Computed values

[r2SCAN+rVV10] Sr2SnS4 (space group Ama2), neutral S vacancy, site 8c at 0.05 0.27 0.16, S-rich: formation energy = 1.9 eV
[r2SCAN+rVV10] ordered CdTe₀.₈₇₅Se₀.₁₂₅ (space group F-43m, cubic), neutral vacancy on the Se sublattice (V(Se)), Se-rich growth conditions: formation energy = 3.2 eV
[DFT (r2SCAN)] YIr₄B₄ (space group P4₂/n, tetragonal), neutral vacancy on the Ir sublattice (V(Ir)), Ir-rich growth conditions: formation energy = 2.4 eV
[DFT (r2SCAN)] SrNb₂O₄ (space group Pbcm, orthorhombic), neutral vacancy on the Sr sublattice (V(Sr)), Sr-rich growth conditions: formation energy = 3.3 eV
[DFT (r2SCAN)] ZrIr₃B₄ (space group P6₃/m, hexagonal), neutral vacancy on the Zr sublattice (V(Zr)), Zr-rich growth conditions: formation energy = 2.4 eV
[DFT (r2SCAN)] LaRu2Al2B (space group P4/mmm), neutral B vacancy, B-rich: formation energy = 1.9 eV
[DFT (r2SCAN)] NbPdSi (space group Pnma, orthorhombic), neutral vacancy on the Nb sublattice (V(Nb)), Nb-rich growth conditions: formation energy = 2.3 eV
[DFT (r2SCAN)] FePd2Se2 (space group Ibam), neutral Se vacancy, Se-rich: formation energy = 1.9 eV